Calculated properties

Cl2/graphene (one molecule, free-standing sheet, one C6 ring missing, 6 rim C replaced by O), in its well within the opening | r2SCAN+rVV10 | pore dilation (average lateral displacement of the closest sheet atoms away from the guest species): 0.02 Å | maximum displacement of the membrane atoms: 0.02 Å | net magnetic moment: 0.00 μ_B